Calculated properties

Crystal & Space group & Case & Method & Result \\
\hline
Co₂FeNi₅ & Pm & - & LAK & net magnetic moment μ 1.27 μB per atom \\
PbSe & - & (001)-cut slab, approximately 9 Å thick, with Mg on the outermost Pb sites & DFT-HSE06 & theoretical minimum direct energy gap 1.327 eV \\
LaNaNi₂O₄(010) surface & Amm2 & t_film = 7.3 Å & DFT-PBE & mean nearest-neighbor separation 1.968 Å; height difference between the highest and lowest nuclei in the film 5.754 Å; shortest interatomic distance d_min 1.838 Å \\
AuAgIn & F-43m & neutral Au-on-Ag antisite, 24-atom cell, from the pure elements & MACE-MPA-0 (machine-learned potential) & formation enthalpy -0.09 eV \\